{"formula": "monoclinic Mn2CoZnF8", "sg": "#10", "xc": "PBE+U", "remark": "doubtful: it includes the strain energy of another functional's geometry", "E_mix (ref. Co3ZnF8 and Mn3ZnF8, both P2/m) [meV/atom]": 1.953}